Simulation summary

| crystal | symmetry | functional | result |
|---|---|---|---|
| AtBr5Fr2Nb | I4mm, #107 | r2SCAN+rVV10 | m_e* (DOS) 1.5 m_0; electron effective density of states (Nc) at room temperature 4.7e+19 cm⁻³; CB1–CB2 separation within the CBM spin channel 0.04 eV; separation between the spin-up and spin-down conduction band minima 0.45 eV; hole effective mass 1.7 m_0; m*_DOS,h 1.1 m_0 |
| CaIn2Si2O8 | P21/c | DFT (r2SCAN) | m_e* (DOS) 0.47 m_0; electron effective density of states (Nc) at room temperature 8e+18 cm⁻³; CB1–CB2 separation 1.83 eV; hole effective mass 6.7 m_0; m*_DOS,h 10 m_0; effective density of states in the valence band at room temperature 8.2e+20 cm⁻³ |
| CaCs4F12Zn3 | R-3m, #166 | DFT (r2SCAN) | m_e* (DOS) 0.50 m_0; electron effective density of states (Nc) at room temperature 8.8e+18 cm⁻³; CB1–CB2 separation 1.43 eV; energy offset between the first and second valence bands 0.00 eV |
| HoAl3C3 | P63/mmc | DFT (r2SCAN) | m_e* (DOS) 0.83 m_0; electron effective density of states (Nc) at room temperature 1.9e+19 cm⁻³; CB1–CB2 separation 0.17 eV; hole effective mass 0.36 m_0; m*_DOS,h 0.52 m_0; effective density of states in the valence band at room temperature 9.5e+18 cm⁻³ |
| Cl3K2N3O6Pt | P2_1/m, #11 | DFT (r2SCAN) | m_e* (DOS) 4.7 m_0; electron effective density of states (Nc) at room temperature 2.5e+20 cm⁻³; CB1–CB2 separation 0.00 eV; hole effective mass 15 m_0; m*_DOS,h 19 m_0; effective density of states in the valence band at room temperature 2e+21 cm⁻³ |
| F4FeLi2 | P2_1/c, #14 | r2SCAN+U | m_e* (DOS) 19 m_0; electron effective density of states (Nc) at room temperature 2e+21 cm⁻³; CB1–CB2 separation within the CBM spin channel 0.13 eV; m*_DOS,h 28 m_0; effective density of states in the valence band at room temperature 3.7e+21 cm⁻³; separation of the two highest valence bands in the VBM spin channel 1.79 eV |
| CsSe3YZn | Cmcm, #63 | r2SCAN+rVV10 | m_e* (DOS) 0.93 m_0; electron effective density of states (Nc) at room temperature 2.2e+19 cm⁻³; CB1–CB2 separation 0.22 eV; hole effective mass 0.68 m_0; m*_DOS,h 1.2 m_0; effective density of states in the valence band at room temperature 3.1e+19 cm⁻³ |
| Li2AgTcCl8 | C2/m | DFT (r2SCAN) | m_e* (DOS) 3.4 m_0; electron effective density of states (Nc) at room temperature 1.5e+20 cm⁻³; CB1–CB2 separation within the CBM spin channel 0.88 eV; hole effective mass 0.47 m_0; m*_DOS,h 1.7 m_0; effective density of states in the valence band at room temperature 5.5e+19 cm⁻³ |
| CdO4Rb2Th | P2/m, #10 | DFT (r2SCAN) | m_e* (DOS) 0.38 m_0; electron effective density of states (Nc) at room temperature 5.8e+18 cm⁻³; CB1–CB2 separation 1.26 eV; hole effective mass 2.7 m_0; m*_DOS,h 6.1 m_0; effective density of states in the valence band at room temperature 3.7e+20 cm⁻³ |
| P2Pb2Ra | R-3m, #166 | r2SCAN+rVV10 | m_e* (DOS) 0.19 m_0; electron effective density of states (Nc) at room temperature 2e+18 cm⁻³; CB1–CB2 separation 1.74 eV; hole effective mass 0.31 m_0; m*_DOS,h 0.28 m_0; effective density of states in the valence band at room temperature 3.7e+18 cm⁻³ |
| C10H13NO3 | P-1, #2 | r2SCAN+rVV10 | m_e* (DOS) 10 m_0; electron effective density of states (Nc) at room temperature 8.1e+20 cm⁻³; CB1–CB2 separation 0.07 eV; hole effective mass 7.6 m_0; m*_DOS,h 6.0 m_0; effective density of states in the valence band at room temperature 3.7e+20 cm⁻³ |
| As3Ca4 | Pbam, #55 | r2SCAN+rVV10 | m_e* (DOS) 1.3 m_0; electron effective density of states (Nc) at room temperature 3.9e+19 cm⁻³; CB1–CB2 separation 0.00 eV; hole effective mass 0.80 m_0; m*_DOS,h 0.90 m_0; effective density of states in the valence band at room temperature 2.1e+19 cm⁻³ |
| C8H2Cl5N | P2_1/m, #11 | r2SCAN+rVV10 | m_e* (DOS) 3.0 m_0; electron effective density of states (Nc) at room temperature 1.3e+20 cm⁻³; CB1–CB2 separation 0.18 eV; hole effective mass 4.2 m_0; m*_DOS,h 4.8 m_0; effective density of states in the valence band at room temperature 2.6e+20 cm⁻³ |
| In2Na3O6Y | C2/m, #12 | DFT (r2SCAN) | m_e* (DOS) 0.35 m_0; electron effective density of states (Nc) at room temperature 5.2e+18 cm⁻³; CB1–CB2 separation 3.57 eV; hole effective mass 4.5 m_0; m*_DOS,h 8.7 m_0; effective density of states in the valence band at room temperature 6.4e+20 cm⁻³ |
| RbGaBr3 | P21/c | r2SCAN+rVV10 | m_e* (DOS) 3.5 m_0; electron effective density of states (Nc) at room temperature 1.7e+20 cm⁻³; CB1–CB2 separation 0.00 eV; hole effective mass 5.5 m_0; m*_DOS,h 5.8 m_0; effective density of states in the valence band at room temperature 3.5e+20 cm⁻³ |
| Cr3La2O12 | Fddd, #70 | DFT (r2SCAN) | m_e* (DOS) 1.5 m_0; electron effective density of states (Nc) at room temperature 4.8e+19 cm⁻³; CB1–CB2 separation 0.00 eV; hole effective mass 8.4 m_0; m*_DOS,h 13 m_0; effective density of states in the valence band at room temperature 1.2e+21 cm⁻³ |
| MgO6Ti3 | R-3, #148 | r2SCAN+U | m_e* (DOS) 12 m_0; electron effective density of states (Nc) at room temperature 1.1e+21 cm⁻³; CB1–CB2 separation within the CBM spin channel 0.01 eV; hole effective mass 13 m_0; m*_DOS,h 19 m_0; effective density of states in the valence band at room temperature 2.1e+21 cm⁻³ |
| C11H13ClN2O2 | P21 | r2SCAN+rVV10 | m_e* (DOS) 3.9 m_0; electron effective density of states (Nc) at room temperature 2e+20 cm⁻³; CB1–CB2 separation 0.00 eV; hole effective mass 6.5 m_0; m*_DOS,h 13 m_0; effective density of states in the valence band at room temperature 1.2e+21 cm⁻³ |
| Sr5Te4Se | I4/mmm | r2SCAN+rVV10 | m_e* (DOS) 0.72 m_0; electron effective density of states (Nc) at room temperature 1.5e+19 cm⁻³; CB1–CB2 separation 0.02 eV; hole effective mass 0.68 m_0; m*_DOS,h 1.2 m_0; effective density of states in the valence band at room temperature 3.1e+19 cm⁻³ |
| Ca5Po4Se | Immm, #71 | r2SCAN+rVV10 | m_e* (DOS) 0.97 m_0; electron effective density of states (Nc) at room temperature 2.4e+19 cm⁻³; CB1–CB2 separation 0.09 eV; hole effective mass 0.38 m_0; m*_DOS,h 0.44 m_0; effective density of states in the valence band at room temperature 7.2e+18 cm⁻³ |
| NASICON-type AgO12P3Zr2 | - | DFT (r2SCAN) | m_e* (DOS) 3.9 m_0; electron effective density of states (Nc) at room temperature 1.9e+20 cm⁻³; CB1–CB2 separation 0.00 eV; hole effective mass 4.6 m_0; m*_DOS,h 7.6 m_0; effective density of states in the valence band at room temperature 5.3e+20 cm⁻³ |
| MnSe6Tl2Zr2 | C2/m, #12 | r2SCAN+rVV10 | m_e* (DOS) 2.9 m_0; electron effective density of states (Nc) at room temperature 1.2e+20 cm⁻³; CB1–CB2 separation within the CBM spin channel 0.03 eV; hole effective mass 0.60 m_0; m*_DOS,h 1.4 m_0; effective density of states in the valence band at room temperature 4e+19 cm⁻³ |
| As6Ca3Ce2Ti | C2/m, #12 | DFT (r2SCAN) | m_e* (DOS) 2.2 m_0; electron effective density of states (Nc) at room temperature 8.2e+19 cm⁻³; CB1–CB2 separation 0.03 eV; hole effective mass 0.93 m_0; m*_DOS,h 1.5 m_0; effective density of states in the valence band at room temperature 4.6e+19 cm⁻³ |
| At2InTl | R-3m, #166 | r2SCAN+rVV10 | m_e* (DOS) 0.55 m_0; electron effective density of states (Nc) at room temperature 1e+19 cm⁻³; CB1–CB2 separation 1.44 eV; hole effective mass 0.28 m_0; m*_DOS,h 0.61 m_0; effective density of states in the valence band at room temperature 1.2e+19 cm⁻³ |
| GeNa | P2_1/c, #14 | DFT (r2SCAN) | m_e* (DOS) 0.32 m_0; electron effective density of states (Nc) at room temperature 4.5e+18 cm⁻³; CB1–CB2 separation 0.07 eV; hole effective mass 0.96 m_0; m*_DOS,h 1.6 m_0; effective density of states in the valence band at room temperature 5.1e+19 cm⁻³ |
| Co12O35Sr18 | P1, #1 | r2SCAN+U | m_e* (DOS) 13 m_0; electron effective density of states (Nc) at room temperature 1.1e+21 cm⁻³; CB1–CB2 separation within the CBM spin channel 0.04 eV; separation between the spin-up and spin-down conduction band minima 0.06 eV; hole effective mass 2.1 m_0; m*_DOS,h 3.3 m_0 |
| K3Pm3S8Zr | R-3m, #166 | r2SCAN+rVV10 | m_e* (DOS) 0.74 m_0; electron effective density of states (Nc) at room temperature 1.6e+19 cm⁻³; CB1–CB2 separation 0.25 eV; hole effective mass 0.92 m_0; m*_DOS,h 2.0 m_0; effective density of states in the valence band at room temperature 7.1e+19 cm⁻³ |
| C16H10N4O2 | P-1, #2 | r2SCAN+rVV10 | m_e* (DOS) 8.9 m_0; electron effective density of states (Nc) at room temperature 6.7e+20 cm⁻³; CB1–CB2 separation 0.00 eV; hole effective mass 15 m_0; m*_DOS,h 11 m_0; effective density of states in the valence band at room temperature 9.3e+20 cm⁻³ |
| AlNiO4Zn | C2/c, #15 | r2SCAN+U | m_e* (DOS) 1.7 m_0; electron effective density of states (Nc) at room temperature 5.5e+19 cm⁻³; CB1–CB2 separation within the CBM spin channel 1.53 eV; hole effective mass 1.9 m_0; m*_DOS,h 2.3 m_0; effective density of states in the valence band at room temperature 8.6e+19 cm⁻³ |
| ClCoO6Se2Sm | P-1, #2 | r2SCAN+U | m_e* (DOS) 13 m_0; electron effective density of states (Nc) at room temperature 1.2e+21 cm⁻³; CB1–CB2 separation within the CBM spin channel 0.05 eV; separation between the spin-up and spin-down conduction band minima 0.16 eV; hole effective mass 44 m_0; m*_DOS,h 11 m_0 |
| Ba4O8PdTa | Cmmm, #65 | DFT (r2SCAN) | m_e* (DOS) 3.4 m_0; electron effective density of states (Nc) at room temperature 1.6e+20 cm⁻³; CB1–CB2 separation within the CBM spin channel 0.52 eV; hole effective mass 0.95 m_0; m*_DOS,h 4.0 m_0; effective density of states in the valence band at room temperature 2e+20 cm⁻³ |
| AtBr5La2 | Pm, #6 | r2SCAN+rVV10 | m_e* (DOS) 14 m_0; electron effective density of states (Nc) at room temperature 1.3e+21 cm⁻³; CB1–CB2 separation 0.00 eV; hole effective mass 1.7 m_0; m*_DOS,h 1.9 m_0; effective density of states in the valence band at room temperature 6.4e+19 cm⁻³ |